1. monoclinic S₃Se₂Sn₄Te₃ in Pm, -3.6% uniaxial strain along [010]: optB86b-vdW (remark: doubtful: it includes the strain energy of another functional's geometry) E_strained − E_unstrained 7.486 meV/atom
2. tetragonal O₆SnSr₂Ti in P4mm, +0.75% biaxial strain in the (001) plane: MACE-MPA-0 (machine-learned potential) E_strained − E_unstrained 1.381 meV/atom, average in-plane normal stress (+ tensile, − compressive) 2.213 GPa
3. orthorhombic Co₂Ge₃Pt₄ in Amm2, -1% biaxial strain in the (001) plane: MACE-MPA-0 (machine-learned potential) E_strained − E_unstrained 1.775 meV/atom, average in-plane normal stress (+ tensile, − compressive) -1.999 GPa
4. tetragonal FNaNb₄O₅ in P4/mmm, -1% biaxial strain in the (001) plane: PET-OMAD-S (machine-learned potential) E_strained − E_unstrained 3.568 meV/atom, average in-plane normal stress (+ tensile, − compressive) -4.603 GPa
5. tetragonal Ba₂FeTaO₆ (barium iron tantalate) in P4/mmm, -1.5% uniaxial strain along [110]: CHGNet 0.3.0 (machine-learned potential) (remark: not the ground state) E_strained − E_unstrained 1.732 meV/atom, axial stress under uniaxial loading (tensile positive) -2.654 GPa
6. orthorhombic FeMnNi₉Pt in Amm2, +4.5% uniaxial strain along [100], other dimensions held: PET-OMat-S (machine-learned potential) E_strained − E_unstrained 17.00 meV/atom, axial stress under uniaxial loading (tensile positive) 10.22 GPa
7. monoclinic GaAlO3 in C2/m, +5.4% shear strain between [010] and [001]: DFT (PBEsol) E_strained − E_unstrained 5.186 meV/atom, shear stress 2.971 GPa
8. SrBaZr2O6 in P4/mmm, -0.75% uniaxial strain along [100]: DFT (PBEsol) E_strained − E_unstrained 0.865 meV/atom, axial stress under uniaxial loading (tensile positive) -2.360 GPa
9. orthorhombic YAlO₃ (yttrium orthoaluminate) in Imma, -0.75% uniaxial strain along [100]: r2SCAN meta-GGA E_strained − E_unstrained 0.717 meV/atom, axial stress under uniaxial loading (tensile positive) -2.774 GPa
10. Fe4Ta2O9 in P-3c1, +1.5% biaxial strain in the (0001) plane, other dimensions held: MACE-MPA-0 (machine-learned potential) E_strained − E_unstrained 5.555 meV/atom, average in-plane normal stress (+ tensile, − compressive) 4.914 GPa
11. NaNCO in R3m, +2.4% uniaxial strain along [0001], other dimensions held: DFT-LDA E_strained − E_unstrained 2.767 meV/atom, axial stress under uniaxial loading (tensile positive) 2.834 GPa
12. monoclinic MoP₂ (molybdenum diphosphide) in C2/m, +1.5% biaxial strain in the (001) plane: PET-OMAD-S (machine-learned potential) E_strained − E_unstrained 6.373 meV/atom, average in-plane normal stress (+ tensile, − compressive) 4.563 GPa